First-principles data

r²SCAN gives wurtzite AlN co-doped with Ca (16.7% of cation sites) and Si (16.7% of cation sites) ((0001) layer biaxially strained by +3%, one Al32Ca8Si8N48 quasirandom cell, no configurational averaging) (remark: not checked against measurements) a κ⊥ (static, perpendicular to c, fixed strain) of 10.25 and a static dielectric constant along c at fixed strain of 10.80.
HSE06 gives O vacancy in the vicinity of the a-In3GaZn2O8/a-Al2O3 interface (d = 2.8 Å from interface 2 into a-In3GaZn2O8, first shell 1 Ga / 1 In / 1 Zn, EF = EV (a-In3GaZn2O8), μ ref. O2 molecule) (remark: one site in one model; includes a wider rearrangement of the stack; not converged with the cell's size; a lower structure may be missing; not checked against measurements) a defect formation energy in charge state +2 of -1.94 eV.
LC-ωPBE-D3(BJ)/SMD//B3LYP-D4 gives Si–N bond cleavage by HF together with H3O⁺ in the silicon nitride cluster model Si(NH2)F2-N(SiH3)2 in aqueous solution (associative mechanism, 3 additional explicit waters, preformed etchant complex at 1 mol/L) (remark: this method missed its lab check) a G(INT3, adduct) − G(separated reactants) at 25 °C of -84.8 kJ/mol, a Gibbs free energy change at 25 °C from the separated reactants to transition state 4 (H-transfer step) of -68.3 kJ/mol, a ΔG(separated reactants → adduct Int4) at 25 °C of -76.9 kJ/mol, a free energy of TS5 (Si-N bond breaking) at 25 °C with respect to the separated reactants of -47.9 kJ/mol and a relative Gibbs energy of the post-reaction complex (25 °C, separated reactants as zero) of -73.5 kJ/mol.
transition-state theory on optB88-vdW//r2SCAN+rVV10 (no better than guessing on published processes) gives the initial uptake of (1-ethyl-1,4-cyclohexadiene)(ethylbenzene)ruthenium with no inhibitor on bare Ru(0001) as against amorphous SiO2 with 4.1 × 10¹⁴ OH/cm² (precursor partial pressure 10 Pa) (remark: r2SCAN+rVV10 missed its lab check on sticking probabilities; first steps on ideal surfaces, not a film's selectivity; one patch of a glass that a learned potential made; the limits are for a further step that takes 1 s or no time; the reference surface relaxed to a lower form; the slab has a lower form; this approach missed its lab check on selectivity; uptake on Ru(0001) may be too high; uptake on SiO2 is rough) a lower limit of the common logarithm of the Ru(0001)-to-SiO2 uptake-rate ratio at 250 °C of 0.0, a lower limit of the common logarithm of the Ru(0001)-to-SiO2 uptake-rate ratio at 350 °C of 0.0, an upper estimate of log10 of the uptake rate on Ru(0001) relative to SiO2 at 250 °C of 4.6 and an upper estimate of log10 of the uptake rate on Ru(0001) relative to SiO2 at 350 °C of 5.8.